Simulation summary

[DFT (r2SCAN)] TaMo3 (P4/mmm), Pb substituting for Mo (site 1 of 4), 1 in 24: density of states within about 0.4 eV of the Fermi level = 0.529 states/eV per atom